DFT results

r²SCAN run on rhombohedral YInO3 (R32), neutral V_{Y}, 30-site supercell finished: total magnetic moment per cell = 3 μ_B, maximum local spin moment = 0.665 μ_B
PBEsol+D3 run on ilmenite-type ZnGeO3 (R-3), Ga_{Ge}, 1 of 8 replaced finished: total magnetic moment per cell = 0.999 μ_B, maximum local spin moment = 0.085 μ_B
GGA-PBE run on In2Al2P3As (R3m), Cd substituting for Al (next to 3 As and 1 P), 1 in 8 (remark: doubtful: the moment doesn't fit the electron count, so bands are partly filled on this k-mesh) finished: total magnetic moment per cell = 0.555 μ_B, maximum local spin moment = 0.054 μ_B
GGA-PBE run on ε-FeSi (P213), P_{Si}, 25% P doping finished: total magnetic moment per cell = 1 μ_B, maximum local spin moment = 0.295 μ_B
HSE03 run on spinel FeCr2S4 (Fd-3m), neutral V_{Fe}, 28-site supercell finished: total magnetic moment per cell = 10 μ_B, maximum local spin moment = 3.750 μ_B
GGA-PBE run on Li2TaSbO6 (R-3), neutral Ta vacancy, 40-atom cell finished: total magnetic moment per cell = 5.002 μ_B, maximum local spin moment = 0.476 μ_B
rSCAN run on cubic K2PdCl6 (Fm-3m), S_{Cl}, 16.7% S doping finished: total magnetic moment per cell = 1 μ_B, maximum local spin moment = 0.542 μ_B
r²SCAN run on thortveitite-type Mg2As2O7 (C2/m), P_{O} (site 2 of 3), 14.3% P doping finished: total magnetic moment per cell = 1.005 μ_B, maximum local spin moment = 0.349 μ_B
GGA-PBE run on orthorhombic ordered Ge0.25Si0.75O2 (Cmmm), neutral V_{Si} (site 1 of 2), 24-site supercell (remark: doubtful: the moment doesn't fit the electron count, so bands are partly filled on this k-mesh) finished: total magnetic moment per cell = 3.656 μ_B, maximum local spin moment = 0.415 μ_B
GGA-PBE run on trigonal HfZrS2Se2 (P3m1), N_{S} (next to 3 Hf), 1-in-8 doping, with +1% equibiaxial strain parallel to (0001) (remark: doubtful) finished: total magnetic moment per cell = 0.153 μ_B, maximum local spin moment = 0.041 μ_B
LDA run on GaAlB4N6 (P3m1), Pb substituting for Al, 1 in 4 finished: total magnetic moment per cell = 1 μ_B, maximum local spin moment = 0.169 μ_B
PBEsol+U run on tetragonal NaSr2LaTi4O12 (P-42m), neutral V_{Ti}, 40-site supercell finished: total magnetic moment per cell = 3.998 μ_B, maximum local spin moment = 0.417 μ_B
rev-vdW-DF2 run on trigonal ordered WS0.5Se1.5 (P3m1), Fe_{W} (next to 6 Se), 25% Fe doping (remark: doubtful: the moment doesn't fit the electron count, so bands are partly filled on this k-mesh) finished: total magnetic moment per cell = 1.407 μ_B, maximum local spin moment = 1.445 μ_B
LDA run on rhombohedral ScAl5N6 (R32), C_{N} (site 2 of 3), 8.33% C doping (remark: doubtful: the moment doesn't fit the electron count, so bands are partly filled on this k-mesh) finished: total magnetic moment per cell = 0.634 μ_B, maximum local spin moment = 0.286 μ_B
GGA-PBE run on orthorhombic NaFeF3 (Cmcm), neutral H_{i}, 30-site supercell finished: total magnetic moment per cell = 23 μ_B, maximum local spin moment = 3.356 μ_B
GGA-PBEsol run on rhombohedral ordered Ga1.5Al0.5O3 (R3), Hg_{Ga} (site 1 of 3), 1 of 12 replaced finished: total magnetic moment per cell = 1 μ_B, maximum local spin moment = 0.176 μ_B
rev-vdW-DF2 run on 4H-SnS2, As_{S} (site 2 of 2), 1 of 16 replaced (remark: doubtful: the moment doesn't fit the electron count, so bands are partly filled on this k-mesh) finished: total magnetic moment per cell = 0.872 μ_B, maximum local spin moment = 0.206 μ_B
WC run on trigonal GeSi5 (P3m1), neutral V_{Ge}, 24-site supercell (remark: doubtful) finished: total magnetic moment per cell = 0.207 μ_B, maximum local spin moment = 0.068 μ_B
GGA-PBEsol run on defect chalcopyrite CdGa2Se4 (I-4), Ag_{Cd}, 1 of 5 replaced (remark: doubtful) finished: total magnetic moment per cell = 0.168 μ_B, maximum local spin moment = 0.024 μ_B
GGA-PBE run on InN, neutral N_{i}, 36-site supercell (remark: doubtful: the moment doesn't fit the electron count, so bands are partly filled on this k-mesh) finished: total magnetic moment per cell = 1.548 μ_B, maximum local spin moment = 0.290 μ_B
LDA run on monoclinic ordered Sn0.5Si0.5O2 (Pc), B_{Si}, 1 of 4 replaced finished: total magnetic moment per cell = 1 μ_B, maximum local spin moment = 0.428 μ_B
GGA-PBEsol run on MgCdSe2 (P3m1), P substituting for Se (next to 1 Cd and 3 Mg), 5.56% P (remark: doubtful) finished: total magnetic moment per cell = 0.487 μ_B, maximum local spin moment = 0.210 μ_B
r²SCAN run on tetragonal Ba2S3 (I41md), Y_{Ba} (5-fold site), 25% Y doping (remark: doubtful) finished: total magnetic moment per cell = 0.500 μ_B, maximum local spin moment = 0.146 μ_B
PBE+rVV10L run on LiNbO3-type ZnTiO3, Al_{Zn}, 25% Al doping finished: total magnetic moment per cell = 0.997 μ_B, maximum local spin moment = 0.414 μ_B
GGA-PBEsol run on ZnSnSe2 (Pm), Sb substituting for Sn, 1 in 8 (remark: doubtful) finished: total magnetic moment per cell = 0.973 μ_B
GGA-PBE run on BaNiS2 (P4/nmm), Al substituting for Ni, 25% Al (remark: doubtful) finished: total magnetic moment per cell = 2.392 μ_B, maximum local spin moment = 0.719 μ_B
r2SCAN+D3(BJ) run on trigonal HfSnS3Se (P3m1), Cl_{S} (site 2 of 3), 1 of 12 replaced (remark: doubtful) finished: total magnetic moment per cell = 0.337 μ_B, maximum local spin moment = 0.060 μ_B
LAK run on LiHS (Pmc21), Sb substituting for S (site 1 of 2), 1 in 8 finished: total magnetic moment per cell = 1 μ_B, maximum local spin moment = 0.321 μ_B
r2SCAN+D3(BJ) run on trigonal In3GaSe3S (P3m1), neutral In_{Se} (site 3 of 3), 32-site supercell finished: total magnetic moment per cell = 1 μ_B, maximum local spin moment = 0.138 μ_B
r²SCAN run on brookite TiO2 (Pbca), Sb_{Ti}, 1 of 16 replaced (remark: doubtful: the moment doesn't fit the electron count, so bands are partly filled on this k-mesh) finished: total magnetic moment per cell = 0.598 μ_B, maximum local spin moment = 0.056 μ_B
PBEsol+D3 run on monoclinic SnSi2O6 (C2/c), neutral V_{Sn}, 36-site supercell finished: total magnetic moment per cell = 4 μ_B, maximum local spin moment = 0.977 μ_B
BLYP run on BaCaF2Cl2 (P4mm), Se substituting for F, 1 in 8 finished: total magnetic moment per cell = 0.998 μ_B, maximum local spin moment = 0.434 μ_B